formula	space group	case	method	ionization energy [eV]
X2-LSO	-	(001) slab, outermost layer Lu, subsurface O and O, from the bulk band edges	HSE06	6.8
c-zirconium(IV) nitride	-	(100) slab, outermost layer half a plane of Zr, subsurface 2 N, from the bulk band edges	HSE06	3.7
β-tin tungstate	-	(201) slab, outermost layer O, subsurface O, Sn (out of SnO), O (out of SnO) and SnW, from the bulk band edges	r2SCAN	6.8
pseudobrookite TiGa2O5	-	(011) slab, outermost layer half a plane of O, subsurface GaTiO, from the bulk band edges	r2SCAN	7.3
CoW2Cl10	Cc	(001) surface, ending in 5 Cl over CoW2, from the bulk band edges	r2SCAN+U+rVV10	6.7
In2Sr5P6	Pbam	(110) slab, outermost layer half a plane of Sr, subsurface In, from the bulk band edges	HSE06	3.2
CuLaCaSe2S	Cmcm	(010) slab, outermost layer Ca, subsurface 2 Se, from the bulk band edges	HSE06	4.4
AlMgON	Pca21	(100) slab, outermost layer MgAlN, subsurface O, from the bulk band edges	HSE06	6.0
Al2Ge2O7	P21/c	(001) slab, outermost layer half a plane of O, subsurface O, from the bulk band edges	r2SCAN	9.0
Sb3AsSe6	P21/m	(10-1) slab, outermost layer Se, subsurface As, Se and Sb, from the bulk band edges	HSE06	5.0
CaTaO2N (calcium tantalum oxynitride)	Pmc21	(010) slab, outermost layer 2 O, subsurface O, from the bulk band edges	r2SCAN	5.2
AgZnPO4 (silver zinc phosphate)	P21/c	(021) slab, outermost layer ZnO, subsurface AgO2, from the bulk band edges	HSE06	7.3
GaAgGeO4	I-4	(112) slab, outermost layer half a plane of O, subsurface AgGaGe, from the bulk band edges	HSE06	7.3
AuCoS2	R-3m	(01-12) slab, outermost layer S, subsurface CoAu, from the bulk band edges	r2SCAN	5.6
CdCu2SiTe2Se2	Fmm2	(111) slab, outermost layer half a plane of Cd, subsurface Se, from the bulk band edges	HSE06	5.5
AuAgF5	P-1	(01-1) slab, outermost layer F, subsurface F and AgAuF, from the bulk band edges	r2SCAN	8.1